{"formula": "trigonal Pb₃Ge₂Si", "sg": "#156", "xc": "LAK", "V/N [Å³/atom]": 34}